Compound  Space group  System  Functional  Energy relative to the unstrained cell [meV/atom]  Uniaxial stress, positive in tension [GPa]
AlAs5Ga2In2  Cm, #8  [001] axis strained uniaxially by +1.5%  DFT-PBEsol  1.069  0.967